Calculated properties

| compound | space group | case | theory | remark | result |
|---|---|---|---|---|---|
| PtNiAs₂ | #164 | - | PBEsol | - | formation energy -0.30 eV per atom |
| V₂RbCsN₄ | #216 | - | r²SCAN | - | formation energy -0.96 eV per atom |
| TiFe2Si | Fm-3m | - | PET-OMat-S (machine-learned potential) | - | volume 11.5 Å³ per atom |
| BiYCsH | #156 | in the CsInBiH lattice | r2SCAN+D3(BJ)-ATM | without LO-TO splitting | highest zone-center phonon frequency 1324 cm⁻¹ |
| Ag₂NiGd₃ | #123 | - | PBEsol | - | elastic constant C13 63.48 GPa; elastic constant C33 100.3 GPa; elastic constant C44 27.95 GPa; largest spin moment on one atom 7.106 μB; Poisson's ratio (Hill average) 0.354; longitudinal speed of sound in a polycrystal 3.346 km/s |
| Au₂RhRu | #119 | - | SevenNet-0 (machine-learned potential) | - | volume 16.0 Å³ per atom |
| SnGaNaS₄ | #82 | - | HSE06 | - | theoretical band gap 3.48 eV |
| SnCdPSb | #24 | - | r²SCAN | without LO-TO splitting | highest zone-center phonon frequency 303 cm⁻¹ |
| InHf₂N | #160 | - | r²SCAN | - | lattice constant a 3.228 Å; lattice constant c 22.30 Å; density 12.03 g/cm³; mean distance to the nearest neighbour 2.452 Å |
| GaFeIrSc | #216 | - | BEEF-vdW | doubtful; without LO-TO splitting | highest zone-center phonon frequency 267 cm⁻¹ |
| L12 Ir₃Ti | - | at 10 gigapascals | vdW-DF2 | without LO-TO splitting | highest zone-center phonon frequency 178 cm⁻¹ |
| Sc₃Sb₂Se | #71 | ε_[100] = -2.4%, uniaxial | r²SCAN | - | longest distance from Se to its first shell of neighbours 2.891 Å; mean transverse strain 0.669 % |